Computed values

Within ωB97M-V/SMD//B3LYP-D4, the first transition state in the aqueous cleavage of the Al-N bond of AlCl2(H2O)-NHAl(OH)2(H2O) (a cluster model of AlN) by HCl (3 further explicit waters, etchant at 1 mol/L, its parts already together, a path on which the metal first binds the new group; at this point: Al-Cl forms) is found to have a WBI(Al–N_leaving) of 0.45, a partial charge on the central Al from IAO population analysis of 1.13 e, a leaving-nitrogen IAO charge of -1.05 e and a forming-bond Al–Cl Wiberg index of 0.36. the second reaction intermediate of Al-N bond breaking in the wet etching of AlN by aqueous HF2⁻ (cluster model AlF2(H2O)-NHAl(OH)2(H2O)) (3 further explicit waters, etchant at 1 mol/L, a path on which the metal first binds the new group; at this point: with the bond whole and a new group other than water on the metal) was studied in ωB97M-V/SMD//B3LYP-D4, where its WBI(Al–N_leaving) equals 0.36, its partial charge on the central Al from IAO population analysis equals 1.49 e and its leaving-nitrogen IAO charge equals -1.04 e. Within ωB97M-V/SMD//B3LYP-D4, the first transition state in the aqueous cleavage of the Al-N bond of AlF2(H2O)-NHAl(OH)2(H2O) (a cluster model of AlN) by HF (3 further explicit waters, etchant at 1 mol/L, a path on which the metal first binds the new group; at this point: Al-F forms) is found to have a WBI(Al–N_leaving) of 0.50, a partial charge on the central Al from IAO population analysis of 1.57 e, a leaving-nitrogen IAO charge of -1.04 e and a forming-bond Al–F Wiberg index of 0.11.